Calculated properties

compound & symmetry & system & method & remark & lattice thermal conductivity at 300 K with a boundary scattering length of 20 nm [W/(m·K)] & lattice thermal conductivity at 300 K with a boundary scattering length of 100 nm [W/(m·K)] & lattice thermal conductivity at 300 K with a boundary scattering length of 1000 nm [W/(m·K)] \\
\hline
3C-SiC & F-43m & Bi on Si's site, charge +1, no free-carrier scattering, 1e20 defects/cm³ & HSE06 (partly with r2SCAN force constants) + T-matrix and Boltzmann transport & the same calculation in r2SCAN missed its lab check on dopants that give free carriers; the defect's scattering is probably a little low; from a small supercell, whose images affect the defect strongly & 31.8 & 71.0 & 109 \\